Simulation summary

## bare Mo(110) surface relative to amorphous SiO₂ with 4.1 OH nm⁻², initial uptake of tricarbonyl(trimethylenemethane)ruthenium after the inhibitor butylphosphonic acid (100 Pa; a full layer wherever it stays), precursor pressure at the surface 10 Pa
transition-state theory on r2SCAN+rVV10 (no better than guessing on published processes) results
remark: this method missed its lab check on sticking probabilities; first steps on ideal surfaces, not a film's selectivity; one patch of a glass that a learned potential made; the reference surface relaxed to a lower form; the slab has a lower form; this approach missed its lab check on selectivity; uptake on Mo(110) may be too low; uptake on SiO2 may be too high
log10 of the uptake rate on Mo(110) over that on SiO2 (150 °C): -72.0
log10 of the uptake rate on Mo(110) over that on SiO2 (250 °C): -58.4
log10 of the uptake rate on Mo(110) over that on SiO2 (350 °C): -49.2